- polar o-phase of Hf0.5Zr0.5O2 (Pca2₁), (101) epitaxial film, biaxial strain of -3%, alloy modelled by one Hf16Zr16O64 SQS, spatially uniform switching via a tetragonal structure: r2SCAN+rVV10 average displacement of the anions with respect to the cations 0.615 Å, path-averaged Z* per anion -1.98 e
- gallium mononitride, N vacancy defect neighboring a B-on-Ga substitution, total spin moment of 1 μB in the +2 charge state and 0 μB in the +1 charge state, with a metastable structure in the +1 charge state: r2SCAN (remark: one charge is never the lowest (negative U); this method missed its lab check) trap level E_t − E_v (1+/2+) 0.14 eV, trap depth E_c − E_t (1+/2+) 2.23 eV
- hafnium zirconate [Pc, #7], La-on-Zr substitution neighboring a Ga-on-Hf substitution, polar orthorhombic phase, Hf and Zr in alternate (001) planes, charge -1, spin 1/2, about C1 symmetry, nucleus: O with 1 Hf at 2.12 Å, 1 O at 2.13 Å and 2 Zr at 2.15 to 2.19 Å, with the most spin: HSE06 (remark: this charge is never the stable one) atomic p spin population ρ_p (PAW sphere) 0.437 electrons
- bare Ru(0001) substrate, ordered monolayer of C6H6O (R-OH → RO* + ½ H2, R = phenyl), areal density 3.17 nm⁻², 1-molecule supercell: r2SCAN+rVV10 on rev-vdW-DF2 geometries (remark: not checked against measurements; a ring has leant over, and binds through its carbons) ΔE_rxn per molecule (vs uncoated surface + gas, negative if favourable) -1.46 eV
- F-terminated α-Al2O3(0001) (15.3 F/nm²), ligand transfer F* + AlCl2(CH3) → Cl* + AlFCl(CH3), which hands Cl to a top Al atom (originally bonded to 3 O and 3 F), 1.37 nm² surface cell: HSE06-D3(BJ)//r2SCAN+rVV10 (remark: r2SCAN+rVV10 missed its lab check on barriers; a surface atom is also pulled from its site; the product has a lower form) maximum energy climb along the path through desorption, from any state to a later one 3.04 eV
- bare Ge(100) in the p(2×2) buckled-dimer reconstruction, C atom (bonded to 2 H, C and Al; one of 3 alike) of intact adsorbed AlEt3, surface coverage 0.78 nm⁻²: r2SCAN ΔSCF on r2SCAN+rVV10 geometries (remark: not checked against measurements; at best metastable, as a reacted form is lower) C 1s core-level shift vs. C bonded to 2 H, C and Al in gas-phase Al(C2H5)3 -1.67 eV, ΔBE_initial(C 1s) vs. C bonded to 2 H, C and Al in gaseous triethylaluminum 0.05 eV, core-hole screening contribution to the C 1s BE shift, referenced to C bonded to 2 H, C and Al in gaseous Al(C2H5)3 -1.72 eV
- one Fe atom adsorbed on O-covered TiN(111) (1 ML O at the positions of the next N plane): rev-vdW-DF2 (remark: the same calculation in r2SCAN+rVV10 missed its lab check on barriers; an idealized termination) adatom migration barrier for hopping in the most favourable direction 0.699 eV
- O vacancy near the interface of SiO2 on the (0001) and (000-1) faces of 4H-SiC, 5.6 Å into the amorphous SiO2 from interface 2, the C face, (000-1), of 4H-SiC against SiO2, total charge 0, reaction: Si-Si + H2 → Si-H + H-Si: r2SCAN (remark: one path at one site in one model; not checked against measurements) forward reaction barrier 2.44 eV, reverse barrier 2.88 eV, ΔE_rxn -0.44 eV